Calculated properties

compound	space group	theory	result
tetragonal BiGeTh	I4/mmm	r2SCAN+rVV10	theoretical density 10.23 g/cm^3; E_hull (compound itself excluded from the hull) 120 meV per atom; E_coh per atom 4.92 eV per atom; density of states at the Fermi level 0.56 per eV per atom
La6Co13Sn	I4/mcm	DFT (r2SCAN)	net magnetization 1.04 μB per atom